crystal; case; theory; remark; (+2/+1) charge transition level above the VBM of amorphous InGaZn4O7 [eV]
gallium substituting for hafnium near the interface of amorphous HfO2 on amorphous InGaZn4O7; within a-HfO2, 6.0 Å beyond interface 2, first shell of 6 O; TASK; "one site in one model; one charge is only metastable; the glass itself may hold the carrier; involves a charge at which the stack's own anions bond to each other; the same calculation in HSE06 missed its lab check"; -0.94